Calculations on NbWMo2 (Cmm2) (+3% uniaxial strain along [100]) with DFT-PBE yield an atomic volume of 17 Å³ per atom. Calculations on GaScAl2O6 (R3) with MACE-MPA-0 (machine-learned potential) yield an atomic volume of 10 Å³ per atom. Calculations on Ga2AsSb (Pmm2) (+1.2% biaxial strain parallel to (100)) with MACE-MPA-0 (machine-learned potential) yield an atomic volume of 27 Å³ per atom. With SevenNet-0 (machine-learned potential), we obtain for rock-salt SrTe an atomic volume of 38 Å³ per atom.